First-principles data

r2SCAN meta-GGA gives La<sub>2</sub>TiPd<sub>3</sub>Sn<sub>4</sub> (P-4m2) a V<sub>zz</sub>(La) of 4.38 ×10²¹ V/m², a (V<sub>xx</sub> − V<sub>yy</sub>)/V<sub>zz</sub> at the La site of 0.80, a La quadrupolar coupling magnitude of 21.8 MHz, a highest ν<sub>NQR</sub>(La) of 4.35 MHz, a V<sub>zz</sub>(Ti) of -0.91 ×10²¹ V/m² and a (V<sub>xx</sub> − V<sub>yy</sub>)/V<sub>zz</sub> at the Ti site of 0.00.